Computed values

[PET-OMAD-S (machine-learned potential)] IrAsTe in P21/c, (001)-oriented surface, 9.3 Å thick film: specific surface energy = 0.99 J/m2
[GGA-PBEsol] Pd2Au2Al in I4/mmm, (110) surface, 8.2 Å film: specific surface energy = 1.42 J/m2
[DFT-LDA] NiCu4Al2 in R3m, (11-20)-oriented surface, 6.6 Å thick film (remark: doubtful: it includes the strain energy of another functional's geometry): specific surface energy = 2.00 J/m2
[GGA-PBEsol] Hf3WC4 in C2/m, (010)-oriented surface, 4.8 Å thick film: specific surface energy = 3.62 J/m2
[MEAM (force field)] hcp Ca, (0001)-oriented surface, 12.8 Å thick film: specific surface energy = 0.35 J/m2
[GGA-PBEsol] V2Ti2O7 in P-1, (010)-oriented surface, 5.0 Å thick film: specific surface energy = 0.85 J/m2
[HISS+SOC] BaTiO3 in C2/m, (001)-oriented surface, 6.0 Å thick film (remark: doubtful: it includes the strain energy of another functional's geometry): specific surface energy = 0.81 J/m2
[BLYP] V2O3 in C2/m, (100) surface, 19.9 Å film (remark: doubtful: it includes the strain energy of another functional's geometry): specific surface energy = 1.10 J/m2
[GGA-PBEsol] Mg2NbPd3 in P4/mmm, (110)-oriented surface, 4.1 Å thick film: specific surface energy = 1.68 J/m2
[PET-OMat-S (machine-learned potential)] Hf2Ti3CN4 in I4mm, (110) surface, 6.5 Å film: specific surface energy = 1.19 J/m2
[r2SCAN meta-GGA] FePt4Pd4 in I4/mmm, (110)-oriented surface, 17.4 Å thick film: specific surface energy = 1.78 J/m2
[r²SCAN+rVV10] ScTaCo2Bi2 in Pmn21, (010) surface, 8.6 Å film: specific surface energy = 2.03 J/m2
[HSE06 hybrid DFT] CaHfIr in P4/nmm, (100)-oriented surface, 11.2 Å thick film (remark: doubtful: it includes the strain energy of another functional's geometry): specific surface energy = 1.26 J/m2
[r²SCAN+rVV10] Na2CdSiSe4 in I-42m, (001) surface, 9.9 Å film: specific surface energy = 0.88 J/m2
[r2SCAN meta-GGA] Ca2GeS4 in Fddd, (010)-oriented surface, 12.1 Å thick film: specific surface energy = 0.64 J/m2
[DFT-LDA] Sc2FeIn in P4/mmm, (110)-oriented surface, 9.0 Å thick film (remark: doubtful: it includes the strain energy of another functional's geometry): specific surface energy = 1.71 J/m2